(150) orthorhombic SmAu₄Si₂ surface (Cmmm)
functional: r2SCAN
vacuum work function: 4.38 eV

Cu$_6$NiCo$_8$ (P$\bar{3}$m1)
functional: r2SCAN
remark: the magnetic order is undecided
magnetic moment per atom: 1.02 μ_B/atom

Ir$_2$MnTa (P4/mmm)
functional: r2SCAN
atomic volume: 15.0 Å3/atom

Sn$_8$Au$_7$IrMg$_8$ (F$\bar{4}$3m)
functional: r2SCAN
atomic volume: 22.0 Å3/atom